HSE06 on r2SCAN geometries gives one impact of a neutral 50 eV Ar atom on H-saturated Si(111) (one H per top Si) after 7.8 nm⁻² of exchange, F replacing H (incident along the normal, on a line that passes 1.72 Å from F 1.6 Å above the top and 1.72 Å from Si at the top, slab at 0 K, at the moment of the greatest force on the projectile) (remark: not checked against measurements; one trajectory, not a mean) a potential energy V (zero for the slab at rest with the projectile far away) of 24.84 eV.

r²SCAN gives one impact of a neutral 15 eV Ar atom on initially bare W(110), after adding 14.2 F per nm² (incident along the normal, on a line that passes 1.68 Å from F 1.6 Å above the top and 1.37 Å from F 1.3 Å above the top, slab at 0 K, at the moment of the greatest force on the projectile) (remark: not checked against measurements; one trajectory, not a mean) a potential energy V (zero for the slab at rest with the projectile far away) of 8.94 eV.

r2SCAN+rVV10 on r2SCAN geometries gives one impact of a neutral 25 eV Ar atom on β-Si₃N₄(0001) (6.0 NH₂/nm², 6.0 NH/nm²) after adding 5.3 HCl/nm² (incident along the normal, on a line that passes 1.56 Å from Cl 2.5 Å above the top and 0.60 Å from H 0.7 Å above the top, slab at 0 K, at the moment of the greatest force on the projectile) (remark: not checked against measurements; one trajectory, not a mean) a potential energy V (zero for the slab at rest with the projectile far away) of 11.67 eV.

RPBE on r2SCAN geometries predicts that one impact of a neutral 50 eV Ar atom on hydroxylated monoclinic HfO2(-111), with 2.3 terminal OH, 2.3 bridging OH and 2.3 H2O per nm² (incident along the normal, aimed at a point 0.1 Å from the highest Hf atom, on a line that passes 1.78 Å from O 1.0 Å below the top and 0.10 Å from Hf 2.1 Å below the top, slab at 0 K, at the moment of the greatest force on the projectile) (remark: not checked against measurements; the pseudopotentials make the closest collision's repulsion too high; one trajectory, not a mean) has a potential energy V (zero for the slab at rest with the projectile far away) of 41.41 eV.

r²SCAN predicts that one impact of a neutral 5 eV F atom on reconstructed variant of F-bearing amorphous SiO₂ (incident along the normal, on a line that passes 0.56 Å from F 1.4 Å below the top and 0.92 Å from Si 2.3 Å below the top, slab at 0 K, at the moment of the greatest force on the projectile) (remark: not checked against measurements; one trajectory, not a mean; a learned potential made the glass) has a potential energy V (zero for the slab at rest with the projectile far away) of 2.27 eV.

r²SCAN predicts that one impact of a neutral 15 eV Ar atom on initially bare Cu(111), after adding 9.1 Cl per nm² (incident along the normal, aimed at a point 0.1 Å from the highest Cu atom, on a line that passes 1.83 Å from Cl 1.6 Å above the top and 1.97 Å from Cl 1.6 Å above the top, slab at 0 K, at the moment of the greatest force on the projectile) (remark: not checked against measurements; one trajectory, not a mean) has a potential energy V (zero for the slab at rest with the projectile far away) of 7.18 eV.

RPBE on r2SCAN geometries predicts that one impact of a neutral 35 eV Ar atom on bare TiN(100) (incident along the normal, aimed at a point 0.1 Å from the highest Ti atom, on a line that passes 0.10 Å from Ti 0.2 Å below the top and 0.10 Å from N 2.2 Å below the top, slab at 0 K, at the moment of the greatest force on the projectile) (remark: not checked against measurements; one trajectory, not a mean) has a potential energy V (zero for the slab at rest with the projectile far away) of 21.99 eV.

r2SCAN+rVV10 on r2SCAN geometries gives one impact of a neutral 15 eV Ar atom on clean Ru(0001) surface (incident along the normal, on a line that passes 0.77 Å from Ru at the top and 1.30 Å from Ru 2.0 Å below the top, slab at 0 K, at the moment of the greatest force on the projectile) (remark: not checked against measurements; one trajectory, not a mean) a potential energy V (zero for the slab at rest with the projectile far away) of 9.83 eV.

PBEsol on r2SCAN geometries predicts that one impact of a neutral 5 eV H atom on adsorbate-free amorphous InGaZnO₄ (incident along the normal, on a line that passes 0.86 Å from O 2.0 Å below the top and 1.02 Å from Zn 2.0 Å below the top, slab at 0 K, at the moment of the greatest force on the projectile) (remark: not checked against measurements; one trajectory, not a mean; a learned potential made the glass) has a potential energy V (zero for the slab at rest with the projectile far away) of 4.11 eV.

HSE06 on r2SCAN geometries predicts that one impact of a neutral 25 eV Ar atom on single-layer WS₂ (incident along the normal, aimed at a point 0.1 Å from the highest atom, which is S, on a line that passes 0.10 Å from S at the top and 1.73 Å from W 1.6 Å below the top, slab at 0 K, at the moment of the greatest force on the projectile) (remark: not checked against measurements; one trajectory, not a mean) has a potential energy V (zero for the slab at rest with the projectile far away) of 12.87 eV.

PBEsol on r2SCAN geometries predicts that one impact of a neutral 25 eV Ar atom on clean Al(100) surface (incident along the normal, aimed at a point 0.1 Å from the highest Al atom, on a line that passes 0.10 Å from Al at the top and 1.90 Å from Al 2.1 Å below the top, slab at 0 K, at the moment of the greatest force on the projectile) (remark: not checked against measurements; one trajectory, not a mean) has a potential energy V (zero for the slab at rest with the projectile far away) of 10.72 eV.

r2SCAN+rVV10 on r2SCAN geometries gives one impact of a neutral 25 eV Ne atom on clean Mo(110) surface (incident along the normal, aimed at a point 0.1 Å from the highest Mo atom, on a line that passes 0.10 Å from Mo at the top and 1.47 Å from Mo 2.1 Å below the top, slab at 0 K, at the moment of the greatest force on the projectile) (remark: not checked against measurements; one trajectory, not a mean) a potential energy V (zero for the slab at rest with the projectile far away) of 20.90 eV.

PBEsol on r2SCAN geometries predicts that one impact of a neutral 50 eV Ar atom on free monolayer of h-BN (incident along the normal, aimed at a point 0.1 Å from the highest B atom, on a line that passes 0.10 Å from B at the top and 1.38 Å from N at the top, slab at 0 K, at the moment of the greatest force on the projectile) (remark: not checked against measurements; one trajectory, not a mean) has a potential energy V (zero for the slab at rest with the projectile far away) of 20.73 eV.

r2SCAN+rVV10 on r2SCAN geometries predicts that one impact of a neutral 25 eV Ar atom on bare anatase TiO2(101) (incident along the normal, aimed at a point 0.1 Å from the highest Ti atom, on a line that passes 1.58 Å from O at the top and 0.10 Å from Ti 0.9 Å below the top, slab at 0 K, at the moment of the greatest force on the projectile) (remark: not checked against measurements; one trajectory, not a mean) has a potential energy V (zero for the slab at rest with the projectile far away) of 15.38 eV.

RPBE on r2SCAN geometries gives one impact of a neutral 25 eV Ar atom on OH-terminated α-Al₂O₃(0001) with 15.3 bridging OH per nm² (incident along the normal, aimed at a point 0.1 Å from the highest Al atom, on a line that passes 1.63 Å from H 0.8 Å above the top and 1.67 Å from H 0.8 Å above the top, slab at 0 K, at the moment of the greatest force on the projectile) (remark: not checked against measurements; one trajectory, not a mean) a potential energy V (zero for the slab at rest with the projectile far away) of 15.37 eV.